Computed values

We ran PBEsol on the barium osmium oxide BaOsO<sub>3</sub> [P6<sub>3</sub>/mmc] and found that its E<sub>form</sub> is -1.8 eV per atom.

When Ag<sub>5</sub>PO<sub>4</sub> [P31m] is calculated with r²SCAN+rVV10, the computed E<sub>gap</sub> is 0.0 eV.

When Si<sub>2</sub>Se<sub>3</sub> [P-1] is calculated with r²SCAN+rVV10, the crystallographic density D<sub>x</sub> is 3.39 g/cc, the decomposition energy (negative if stable) is 11 meV/atom and the atomisation energy per atom is 3.99 eV per atom.

When Ba2MnSi2O7I [P4bm] is calculated with HSE06, the E<sub>form</sub> is -2.7 eV per atom.

We ran r2SCAN on HfFeSi3 [Immm] (remark: the magnetic order is undecided) and found that its net magnetic moment μ is 0.0 μ_B/atom.

When the (331) surface of silver indium sulfide AgInS<sub>2</sub> [Fd-3m] is calculated with r2SCAN (remark: may be polar), the surface energy γ is 0.6 J/m2.

When the (100) intermetallic Nb<sub>2</sub>V<sub>4</sub>InSn surface [Amm2] is calculated with r2SCAN, the surface energy γ is 1.8 J/m2.

When the bismuth iron oxide Bi<sub>2</sub>Fe<sub>2</sub>O<sub>7</sub> [P1] is calculated with r²SCAN+U, the computed E<sub>gap</sub> is 0.0 eV.

When the indium vanadium telluride In<sub>2</sub>VTe<sub>4</sub> [P-3m1] is calculated with r²SCAN+rVV10, the bulk modulus B<sub>0</sub> is 29 GPa.

When the molybdenum sulfide Mo<sub>2</sub>S<sub>5</sub> [C2] is calculated with r²SCAN+rVV10, the crystallographic density D<sub>x</sub> is 4.15 g/cc, the decomposition energy (negative if stable) is 16 meV/atom and the atomisation energy per atom is 4.75 eV per atom.

We ran r²SCAN+rVV10 on Bi<sub>4</sub>O<sub>5</sub>S [P-1] and found that its E<sub>form</sub> is -1.2 eV per atom.

We ran r2SCAN on Ga2MoO5 [Pnnm] and found that its V/N is 13 A^3/atom.

We ran HSE06 on the aluminum osmium oxide AlOsO<sub>4</sub> [P-1] and found that its computed E<sub>gap</sub> is 1.8 eV.

We ran r2SCAN on ScTiCoPd<sub>4</sub>Pt [P4/mmm] and found that its E<sub>form</sub> is -0.7 eV per atom.

When the (100) surface of LuCo [I41/amd] is calculated with r2SCAN, the surface energy γ is 1.5 J/m2.

When Bi2IrSe5 [P-3m1] is calculated with r²SCAN+rVV10, the V/N is 26 A^3/atom.